Calculated properties

According to DFT-LDA, AuSiAs [F-43m] (on the lattice of NiSiAs) (remark: without LO-TO splitting) has an ω$_{max}$(Γ) of 326 cm⁻¹.
According to PET-OMat-S (machine-learned potential), In7Ga [Cmmm] (remark: without LO-TO splitting) has an ω$_{max}$(Γ) of 113 cm⁻¹.